SnSe, doped with 10^19.9 cm⁻³ Li, grown at 500 °C with anion share 1 | VASP (PBEsol) | log10 p (cm^-3): 20.19 | log10 of the compensating charge density in e/cm³: 14.55